r²SCAN predicts that yttrium arsenate (I4$_{1}$/amd) has a lowest zone-center optical phonon frequency (negative if imaginary) of -665.0 1/cm.